First-principles data

Formula	Symmetry	Case	Theory	Remark	Isotropic hyperfine coupling constant of ¹⁷⁷Hf [MHz]	¹⁷⁷Hf anisotropic hyperfine parameter b (A∥ = a + 2b) [MHz]
monoclinic HfO2	P21/c	N on O's site next to interstitial Li, charge -1, spin 1/2, on the O site with 4 Hf at a mean 2.20 Å, about C1 symmetry, nucleus: Hf with 6 O at 2.07 to 2.30 Å, 1 N at 2.16 Å and 1 Li at 2.68 Å, 3.34 Å from the atom with the most spin	PBEsol on HSE06 geometries	hardly checked against measurements for such a metal; this charge is never the stable one; the orbital term is left out, and may be large; the isotropic part lacks core polarization	-5.52	4.68